DFT results

At the G0W0@HSE06 level, rhombohedral RbCrF6 (space group R-3) (start: HSE06) shows an Eg (G0W0/HSE06) of 4.08 eV, a minimum spin-conserving direct band gap (HSE06+G0W0) of 4.08 eV, a spin splitting of the conduction band edge (HSE06+G0W0) of 0.00 eV and a valence band edge spin splitting (HSE06+G0W0) of 0.00 eV.

According to G0W0@HSE06, orthorhombic Na2MnSe2 (space group Ibam) (start: HSE06) has an Eg (G0W0/HSE06) of 3.86 eV, a minimum spin-conserving direct band gap (HSE06+G0W0) of 3.87 eV, a spin splitting of the conduction band edge (HSE06+G0W0) of 0.00 eV and a valence band edge spin splitting (HSE06+G0W0) of 0.00 eV.